Computed values

Calculations on the chalcopyrite CuInTe2 (110) surface (d_slab = 6.6 Å) with DFT-PBEsol yield a surface energy of 0.36 J/m^2.
With WC, we obtain for the Pb2SSe (110) surface in P4/mmm, no. 123 (d_slab = 12.0 Å) (remark: doubtful: it includes the strain energy of another functional's geometry) a surface energy of 0.23 J/m^2.